Computed values

Al<sub>5</sub>Ir<sub>2</sub>Ba in Immm / r²SCAN / 5p orbital population per Ba atom (occupied states): 6.0 / E<sub>F</sub>-referenced center of mass of the occupied Ba 5p partial DOS: -13.49 eV / 5d orbital population per Ir atom (occupied states): 8.3 / E<sub>F</sub>-referenced center of mass of the occupied Ir 5d partial DOS: -3.27 eV / 3p orbital population per Al atom (occupied states): 2.2 / E<sub>F</sub>-referenced center of mass of the occupied Al 3p partial DOS: -3.27 eV